DFT results

Crystal; Case; Method; Remark; Energy barrier for permeation from the gas phase to the highest saddle point on the most favourable path through the glass [eV]; Ea for diffusion (highest transition state on the easiest route through the glass vs. the most stable site) [eV]
amorphous SiO2; one Kr atom, at one cell's bottleneck, in a ring of 7 Si and 7 O atoms, centred 2.11 Å from the nearest atom of the undisturbed glass, closest contact Kr to O 2.77 Å; rev-vdW-DF2 on r2SCAN+rVV10 geometries; "not checked against measurements; a learned potential made the glass"; 1.48; 1.66